Simulation summary

| formula | space group | case | functional | remark | result |
|---|---|---|---|---|---|
| PdAu | R-3m, #166 | (4+4) SL | DFT (r2SCAN) | - | theoretical density 15.36 g cm⁻³; nearest-neighbor distance averaged over all atoms 2.710 Å; length of lattice vector a 4.528 Å; lattice parameter c 22.17 Å; average distance d_avg from Au to the 8 nearest atoms 2.787 Å; average distance d_avg from Pd to the 8 nearest atoms 2.758 Å |
| MoMnFeGa | F-43m, #216 | - | DFT (PBEsol) | - | reflectance (589 nm) 64.75 %; refractive index at a wavelength of 193 nm 1.469 |
| Sr2AgHgBi2 | P3m1, #156 | (1+1) SL | DFT (r2SCAN) | doubtful: it relaxed to a cell whose proportions differ from the given one's by over 8% | formation energy per atom -0.65 eV atom⁻¹ |
| Y2Co3RuSi2Ge2 | Pmm2, #25 | (1+1) SL | DFT (PBEsol) | - | mean density of states in a window of roughly ±0.4 eV centred on E_F 0.627 states/eV per atom; spin polarisation of the electronic states near the Fermi level 4.38 % |